Calculated properties

1. surface reaction HCOOH* → CHOH* + O* on the (110) face of molybdenum with 1.1 preadsorbed C6H5CH3 per nm², 1.75 nm² cell: harmonic transition-state theory on optB88-vdW//rev-vdW-DF2 (remark: the same calculation in rev-vdW-DF2 missed its lab check on clean surfaces' barriers) log10 of the forward rate constant in s⁻¹ (200 °C) 8.4, log10 of the forward rate constant in s⁻¹ (300 °C) 9.2, log10 of the forward rate constant in s⁻¹ (400 °C) 9.8, log10 of the backward rate constant in s⁻¹ (300 °C, per site at unit coverages) -1.3
2. hydroxylated monoclinic ZrO2(-111), with 4.5 bridging OH per nm², Cl atom (in HCl; bonded to H, and to Zr of the surface; accepting an H bond from O, donating an H bond to O) of reacted SOCl2 (split into OS (on O and Zr), HCl (with H from the slab, on Zr) and Cl (on Zr)), coverage 0.75 per nm²: r2SCAN ΔSCF on r2SCAN+rVV10 geometries (remark: not checked against measurements; other products may be lower) core-level Cl 2p3/2 binding-energy shift (relative to Cl bonded to S in gaseous SOCl2) -1.51 eV, initial-state part of the Cl 2p3/2 shift (relative to Cl bonded to S in gaseous SOCl2) -0.90 eV, final-state (screening) part of the Cl 2p3/2 shift (relative to Cl bonded to S in gaseous SOCl2) -0.61 eV
3. alpha-quartz SiO2 in P3221, As on Si's site next to Ga on Si's site, charge -1, spin 1/2, about C1 symmetry, nucleus: O with 1 Si at 1.62 Å and 1 As at 1.88 Å, 1.88 Å from the atom with the most spin: r2SCAN on HSE06 geometries (remark: this charge is never the stable one; in a test radical the isotropic part was over 25% off the all-electron value) isotropic ¹⁷O hyperfine coupling a -109 MHz, axial ¹⁷O hyperfine coupling b (A∥ = a + 2b) -43.9 MHz
4. Ge(110) with every top Ge atom bearing a single F, etch step (*Ge)GeF3 + Br(g) → *Ge• + GeBrF3(g) (Br• breaking the last Ge-Ge back bond; once the site has reacted with 2 F2), 1.36 nm² cell: HSE06-D3(BJ)//r2SCAN+rVV10 (remark: this method missed its lab check on barriers; semilocal DFT tends to lower or remove radicals' barriers) activation barrier (from the adsorbed state) 0.39 eV
5. Ru(0001), with a quarter layer of O in hcp hollows (2×2), band of the W-F stretch of F bonded to W (one mode per cell) at the reacting site after the step WF6 → WF5* + F*, 1.0 nm² cell: PBEsol (remark: not checked against measurements; the product may have lower forms) infrared intensity (per cell, field normal to the surface) 23 km/mol
6. MgO in Fm-3m, Li on Mg's site next to Li on Mg's site, charge 0, spin 1, about D2h symmetry, nucleus: Mg with 6 O at 2.04 to 2.12 Å, 2.1 Å from the atom with the most spin, mean of 4 alike: HSE06 (remark: HSE06, which gave the structure, may spread the hole too far) quadrupole coupling eQVzz/h of ²⁵Mg 1.73 MHz, field-gradient asymmetry η 0.79, net spin on the atom (in its Voronoi cell) -0.001 electrons, net s spin on the atom (in its PAW sphere) -0.002 electrons, net d spin on the atom (in its PAW sphere) 0.001 electrons
7. S-substituted hexagonal MoSi2(10-11) (one Mo site, 4.6 Å below the Si-terminated surface), S relaxes off the site: rev-vdW-DF2 height of S above the clean surface's top atoms -3.71 Å, displacement of S from the lattice site 0.92 Å, distance from S to the nearest Si 2.28 Å, distance from S to the nearest Mo 2.54 Å, Bader charge of S -1.27 e, largest displacement of a host atom 0.44 Å
8. Si_C near the 4H-SiC(1-100)/SiO2 interface, 1.0 Å into the 4H-SiC from interface 2, at a site bonded to 4 Si: HSE06 (remark: one site in one model; one charge is only metastable; its rebonding leaves an atom further out short of a bond; this method missed its lab check; includes rebonding) vertical level above valence band of 4H-SiC (charge +2 to +1) 1.84 eV, relaxation energy after the vertical transition (charge +2 to +1) 1.85 eV, mass-weighted displacement ΔQ between the charge states (+2/+1) 4.3 amu^½ Å
9. amorphous HfO2 with 6.7 F atoms/nm², O atom (bonded to N, and to Hf of the surface) of intact adsorbed N2O, coverage 0.84 per nm²: r2SCAN ΔSCF on r2SCAN+rVV10 geometries (remark: not checked against measurements; one small patch, and a learned potential made the glass; the surface is metastable, as it has a lower form) core-level O 1s binding-energy shift (relative to O bonded to N in gaseous N2O) -0.06 eV, initial-state part of the O 1s shift (relative to O bonded to N in gaseous N2O) 1.33 eV, final-state (screening) part of the O 1s shift (relative to O bonded to N in gaseous N2O) -1.39 eV
10. CuAl2 in I4/mcm, Mn-H pair (Mn on Cu's site and interstitial H), θ phase structure, 96-site supercell, 3.39 Å apart, sharing 1 host neighbour, H beside 2 Al: r²SCAN (remark: not checked against measurements; the functionals find different magnetic states) binding energy (positive if they attract) 0.029 eV
11. Co substituting for Si at the Σ5 (210)[001] symmetric tilt grain boundary in fluorite NiSi2, substituting for Si 0.7 Å from the boundary plane, one solute atom per 1.30 nm²: r²SCAN (remark: not checked against measurements; the solute relaxes over 1 Å off that site) segregation energy from a substitutional site in bulk NiSi2 (negative if bound) -0.43 eV
12. hydroxylated, reconstructed SrO-terminated (001) surface of tetragonal SrTiO3, with OH bridging two Sr and lattice OH, after adsorbing 1.7 HCl per nm², removal of one surface atom as H2O(g), 1.21 nm² cell: rev-vdW-DF2//r2SCAN+rVV10 (remark: not checked against measurements; a rebuilt layer, which a real surface needn't reach; an upper bound) removal energy (at the easiest site found, with any ligands taken from the surface) 0.89 eV